Simulation summary

Crystal  Space group  Case  Theory  Remark  Result
β′-AgZn  -  -2.25% biaxial strain in (001), no Poisson relaxation  PBE  -  DOS near E_F (about ±0.2 eV) 0.239 states/eV per atom; average Fermi velocity 14.77 10⁵ m/s; mean in-plane normal stress in the tension-positive convention -4.745 GPa
MoRu2Al  Fm-3m  on the lattice of NbRu2Al  PBEsol  -  DOS near E_F (about ±0.2 eV) 1.018 states/eV per atom; average Fermi velocity 2.292 10⁵ m/s
hcp cadmium metal  -  -  AM05  -  DOS near E_F (about ±0.2 eV) 0.224 states/eV per atom; average Fermi velocity 14.10 10⁵ m/s
Mg7Zr  Fm-3m, cubic  -  r2SCAN+rVV10  doubtful  DOS near E_F (about ±0.2 eV) 0.844 states/eV per atom
AlCu  R-3m  -  MS2  -  DOS near E_F (about ±0.2 eV) 0.346 states/eV per atom
Hf2CN  R-3m  +3% biaxial strain in the (11-20) plane, other dimensions held  LDA  -  DOS near E_F (about ±0.2 eV) 0.246 states/eV per atom; average Fermi velocity 8.423 10⁵ m/s
CaGeCO  R3m, rhombohedral  -  PBEsol  -  DOS near E_F (about ±0.2 eV) 1.097 states/eV per atom; average Fermi velocity 1.679 10⁵ m/s
Zn  Fmmm  -  r2SCAN  -  DOS near E_F (about ±0.2 eV) 0.224 states/eV per atom
TaW5Mo2  Pm, monoclinic  -  optB86b-vdW  -  DOS near E_F (about ±0.2 eV) 0.457 states/eV per atom
TiSi2C2Sn  P3m1, trigonal  8 GPa  vdW-DF  -  DOS near E_F (about ±0.2 eV) 0.402 states/eV per atom; maximum local spin moment 0.113 Bohr magnetons
Cd3PAs  P-6m2, hexagonal  -  optB88-vdW  -  DOS near E_F (about ±0.2 eV) 0.122 states/eV per atom
MnFePt6  Fm-3m, cubic  -  PBE  doubtful  DOS near E_F (about ±0.2 eV) 0.852 states/eV per atom
TiYAl2O6  P-3m1, trigonal  strained +2.25% in shear between [1-100] and [0001]  WC  doubtful: the average over energy may be far from the value at the Fermi level itself, and can even change the other way  DOS near E_F (about ±0.2 eV) 0.281 states/eV per atom
NbWMoSi6  Imm2, orthorhombic  4 GPa  PBE  -  DOS near E_F (about ±0.2 eV) 0.251 states/eV per atom
NbTi3C2Si2  Pmm2, orthorhombic  biaxial ε_∥ = -0.5%, (010) plane  r2SCAN+rVV10  -  DOS near E_F (about ±0.2 eV) 0.582 states/eV per atom
LiMgH2  P4/mmm, tetragonal  10 GPa  WC  -  DOS near E_F (about ±0.2 eV) 0.202 states/eV per atom; average Fermi velocity 6.626 10⁵ m/s